Formula; Symmetry; Case; Theory; Vacuum work function [eV]
SrPd2Al9; I41/amd; (100) surface, ending in half a plane of SrPdAl over 2 Al; r²SCAN; 3.57